First-principles data

At the HSE level, In2Te (space group #164) shows a density of states within about 0.2 eV of the Fermi energy of 0.259 states/eV per atom.